Calculated properties

Q: What does r2SCAN give for AlHfNbO6 (space group No. 163)?
A: The direction-averaged hole mass m_h (harmonic mean) is 0.988 mₑ.

Task: estimate the SG4 result for Cs2Na2OAt2 (space group I4/mmm) (remark: doubtful).
Answer: direction-averaged hole mass m_h (harmonic mean) 1.689 mₑ

Task: estimate the PBEsol result for Fe4AsP3Te4 (space group No. 1) (remark: doubtful).
Answer: direction-averaged hole mass m_h (harmonic mean) 1.121 mₑ

Task: estimate the r²SCAN+D4 result for ThOHF (space group No. 166).
Answer: direction-averaged hole mass m_h (harmonic mean) 1.225 mₑ